Formula & Symmetry & Case & Theory & Remark & Incompressibility [GPa] \\
\hline
AlB3P3As & Cm & - & PET-OMat-S (machine-learned potential) & - & 118 \\
Hf4Si2CO & P-3m1 & - & SevenNet-0 (machine-learned potential) & doubtful: it relaxed to a cell whose proportions differ from the given one's by over 8% & 154 \\
Nb$_2$WTa$_5$ & Imm2 & - & MACE-MPA-0 (machine-learned potential) & - & 212 \\
CdAlSbSe & R3m & - & vdW-DF-cx & - & 51 \\
Mn2CoPtNi2 & P4mm & - & PET-OMat-S (machine-learned potential) & - & 188 \\
Ta$_2$W$_3$Mo$_2$ & R$\bar{3}$m & - & PET-MAD-S 1.6 (machine-learned potential) & - & 200 \\
Rb2Cd2AsBi & P4mm & - & PET-MAD-S 1.6 (machine-learned potential) & - & 22 \\
Hf$_4$Ru$_5$Ga & P4/mmm & - & MACE-MPA-0 (machine-learned potential) & - & 201 \\
Nb$_2$Ga & I4/mmm & - & DFT (r2SCAN) & - & 168 \\
Ca$_3$Ga$_2$O$_6$ & I4/mmm & - & MACE-MPA-0 (machine-learned potential) & - & 125 \\
In$_5$Ga$_3$P$_4$As$_4$ & R3m & - & PET-MAD-S 1.6 (machine-learned potential) & - & 63 \\
FeRhPd$_2$ & P4/mmm & on the lattice of FeRhNi2 & DFT (r2SCAN) & - & 455 \\